Computed values

Q: What does PBEsol+D3(BJ) give for a SbP5(0 0 1) slab (P21/m, monoclinic) (16.3 Å film)?
A: The calculated band gap Eg is 0.00 eV.